DFT results

When a V_Ag^0 center (site 2 of 2) in trisilver tetroxide [P21/c] (supercell of 28 atoms) is calculated with DFT-PBEsol, the electronic density of states near the Fermi level (within about 0.4 eV) is 0.334 states/eV per atom.
We ran rSCAN on a P_C center in Ta2W3CN4 [P-6m2] (1 of 4 replaced) and found that its electronic density of states near the Fermi level (within about 0.4 eV) is 0.346 states/eV per atom.
When ZrVSe4 [Pc] is calculated with DFT-r2SCAN, the electronic density of states near the Fermi level (within about 0.4 eV) is 0.289 states/eV per atom, the spin polarization around the Fermi energy is 63.90 % and the max. atomic spin moment ms is 1.411 μ_B.
When a neutral N vacancy (site 1 of 4) in Hf2TiN3 [P-3m1] (48-atom cell) is calculated with DFT-PBE, the electronic density of states near the Fermi level (within about 0.4 eV) is 0.350 states/eV per atom.
When a Cd_In center (next to 6 Sb) in indium monoantimonide [Cmcm] (1 of 12 replaced) is calculated with WC, the electronic density of states near the Fermi level (within about 0.4 eV) is 0.400 states/eV per atom.
We ran DFT-PBEsol on CuAl2O4 [Fd-3m] (remark: doubtful) and found that its electronic density of states near the Fermi level (within about 0.4 eV) is 0.444 states/eV per atom and its spin polarization around the Fermi energy is -78.52 %.
When NiAs-type platinum monobismuthide is calculated with DFT-PBE, the electronic density of states near the Fermi level (within about 0.4 eV) is 0.456 states/eV per atom.
When a neutral Mg-on-Ca antisite in CaMg2 [P63/mmc] (36-atom cell) is calculated with DFT-r2SCAN, the electronic density of states near the Fermi level (within about 0.4 eV) is 0.588 states/eV per atom.
We ran DFT-PBE on a neutral Ta-on-Nb antisite (site 2 of 2) in TaNbN2 [Cm] (24-atom cell) and found that its electronic density of states near the Fermi level (within about 0.4 eV) is 0.084 states/eV per atom.
When a Co_Pd center in palladium diselenide [Pa-3] (1 of 8 replaced) is calculated with DFT-PBEsol, the electronic density of states near the Fermi level (within about 0.4 eV) is 0.580 states/eV per atom.
When MnVFe2Co2Si2 [P-4m2] is calculated with DFT-PBE, the electronic density of states near the Fermi level (within about 0.4 eV) is 0.546 states/eV per atom, the spin polarization around the Fermi energy is 72.33 %, the max. atomic spin moment ms is 2.839 μ_B and the ΔE_mix vs. F-43m VFeCoSi and F-43m MnFeCoSi is -13.18 meV/atom.
We ran DFT-PBE on Pt3Li3ZnSn [Pmm2] and found that its electronic density of states near the Fermi level (within about 0.4 eV) is 0.401 states/eV per atom.